Simulation summary

Formula  Symmetry  Theory  E_form [eV atom⁻¹]
HfZrC2  P4/mmm  DFT-r2SCAN  -1.1
ordered Al1.5Ga0.5AsN  Fmm2, #42  DFT-PBEsol  -0.5